Within DFT (PBEsol), LiZnCdGaSe4 in I-4, No. 82 (+0.75% isotropic strain within the (110) plane) is found to have a conduction-band effective mass of 0.14 m_0.

Within r2SCAN meta-GGA, Mg4Zn3CdSe8 in C2, No. 5 (+4.5% uniaxial strain parallel to [001]) is found to have a conduction-band effective mass of 0.17 m_0.